Computed values

[r²SCAN+rVV10] wurtzite-phase Al0.67Sc0.33N in which arsenic occupies 4.17% of the anion positions, zero pressure, one Al32Sc16N46As2 SQS (remark: this method missed its lab check): electromechanical coupling kt² = 13.1 %
[HSE06] wurtzite AlN with a B cation site fraction of 8.33% and every dopant column along c fully occupied, fully relaxed Al44B4N48 supercell (remark: the same calculation in r2SCAN+rVV10 missed its lab check): electromechanical coupling kt² = 6.7 %
[HSE06] scandium-doped wurtzite GaN (50% of cation sites) with dopants filling consecutive basal planes in turn, fully relaxed Ga24Sc24N48 supercell (remark: not checked against measurements): electromechanical coupling kt² = 5.0 %
[PBEsol] w-Al0.75Sc0.25N with 6.25% O on the anion sublattice and 2.08% compensating vacancies on the cation sublattice, (0001) film, 0% biaxial strain, one Al35Sc12N45O3 SQS (remark: the same calculation in r2SCAN+rVV10 missed its lab check): electromechanical coupling kt² = 15.7 %
[HSE06] wurtzite GaN with Ca on 16.7% of the cation sites and Zr on 16.7% of the cation sites, stress-free, one quasi-random Ga32Ca8Zr8N48 cell (remark: not checked against measurements): electromechanical coupling kt² = 6.0 %
[LDA] Ca-Hf co-doped wurtzite AlN with 12.5% Ca and 12.5% Hf on the cation sites, zero pressure, one Al36Ca6Hf6N48 SQS (remark: the same calculation in r2SCAN+rVV10 missed its lab check): electromechanical coupling kt² = 15.9 %
[PBEsol] La-doped wurtzite Al0.75Sc0.25N with La on 2.08% of cation sites, zero pressure, one Al35Sc12LaN48 SQS (remark: the same calculation in r2SCAN+rVV10 missed its lab check): electromechanical coupling kt² = 16.9 %
[LDA] La-doped wurtzite GaN with La on 16.7% of cation sites, zero pressure, one Ga40La8N48 SQS (remark: not checked against measurements): electromechanical coupling kt² = 2.8 %
[LDA] wurtzite-structure ZnO with 4.17% cation-site occupancy by indium and 2.08% charge-compensating metal-site vacancies, zero pressure, one Zn45In2O48 SQS (remark: not checked against measurements; the gap is narrow, which makes responses unsure): electromechanical coupling kt² = 17.7 %
[HSE06] wurtzite Al0.75Sc0.25N with Hf on 4.17% of the cation sites and C on 4.17% of the anion sites, stress-free, one quasi-random Al34Sc12Hf2C2N46 cell (remark: the same calculation in r2SCAN+rVV10 missed its lab check): electromechanical coupling kt² = 19.5 %
[r²SCAN+rVV10] Mg-doped wurtzite BeO with Mg on 16.7% of cation sites, zero pressure, one Be40Mg8O48 SQS (remark: not checked against measurements): electromechanical coupling kt² = 3.7 %
[r²SCAN+rVV10] Na-Al co-doped wurtzite ZnO with 4.17% Na and 4.17% Al on the cation sites, zero pressure, one Zn44Na2Al2O48 SQS (remark: not checked against measurements): electromechanical coupling kt² = 8.7 %
[HSE06] wurtzite Al0.75Sc0.25N with Gd on 8.33% of the cation sites, stress-free, one quasi-random Al32Sc12Gd4N48 cell (remark: the same calculation in r2SCAN+rVV10 missed its lab check): electromechanical coupling kt² = 17.0 %